Computed values

Cs$_2$TeO$_4$ (Pnma) / DFT (r2SCAN) / r2SCAN-calculated gap in the absence of spin-orbit effects: 3.75 eV
PrIrIn5 (P4/mmm) / DFT (r2SCAN) / electronic density of states at the Fermi level N(E$_F$): 0.27 per eV per atom
Co$_2$Ti$_3$V(PO$_4$)$_6$ (P1) / r2SCAN+U / electron effective mass along an axis tilted 8 degrees from [111]: 11 mₑ / electron effective mass along an axis tilted 3 degrees from [01$\bar{1}$]: 47 mₑ
Na$_2$Ge$_2$S$_5$ (Cmcm) / DFT (r2SCAN) / hole mass along the a-axis: 1.4 mₑ / m$_h$* (∥ c): 1.4 mₑ / b-axis hole mass m$_h$,b: 8.0 mₑ
K$_2$TeF$_6$ (P4$_2$/mnm) / DFT (r2SCAN) / energy separation between the two highest valence bands: 0.00 eV
NiZrTeO$_6$ (P$\bar{3}$1c) / hybrid DFT (HSE06) / calculated smallest valence-to-conduction band separation at the same k-point: 4.52 eV / bandgap calculated with spin–orbit coupling (SOC): 4.32 eV
Ni$_2$Cu (I4/mmm) / DFT (r2SCAN) / color coordinate L*: 85 / CIE 1976 a* coordinate: 1 / CIELAB b* (+ yellow, − blue): 4 / C*$_{ab}$: 4
Mn$_2$NiCuSb$_2$ (R3m) / DFT (r2SCAN) (remark: metallic, and in good metals electrons carry most of the heat) / Pugh's ratio B/G: 1.98 / speed of sound (longitudinal): 4.79 km s⁻¹ / sound velocity v$_T$ (shear mode): 2.63 km s⁻¹ / Debye-averaged speed of sound: 2.93 km s⁻¹ / Debye temp.: 333 K / κ$_L$,min: 0.82 W/m-K